Calculated properties

Compound & Symmetry & Case & Theory & Remark & Fermi contact term of the ¹¹⁹Sn hyperfine interaction [MHz] & A_dip(¹¹⁹Sn) (A∥ = A_iso + 2A_dip) [MHz] \\
\hline
rutile tin dioxide & P4₂/mnm & Nb_Sn–Zn_Sn, charge 0, spin 1/2, about Cs symmetry, nucleus: Sn with 6 O at 2.05 to 2.07 Å, 4.8 Å from the atom with the most spin, mean of 2 alike & HSE06 hybrid DFT & the isotropic part lacks core polarization & 12.3 & -0.81 \\